Calculated properties

When neutral tellurium on the titanium site in MoTiSe2Te2 in P3m1 (cell size N_atoms = 24) is calculated with r2SCAN+D3(BJ), the average outward movement of the atoms coordinating the defect site is 0.244 angstrom and the maximum host-atom displacement is 0.351 angstrom.
We ran PBEsol on a neutral missing vanadium atom in TiVCu3In3 in P4mm (cell size N_atoms = 32) and found that its average outward movement of the atoms coordinating the defect site is -0.110 angstrom and its maximum host-atom displacement is 0.361 angstrom.